{"compound": "zinc nickel bromide (ZnNiBr4)", "space_group": "Cmcm, orthorhombic", "method": "r2SCAN+rVV10", "formation energy [eV per atom]": -0.78}